First-principles data

Formula	Space group	Functional	Mean electron mass [m_e]
tetragonal Li₅AlN₂Te	P4/mmm	rSCAN	0.27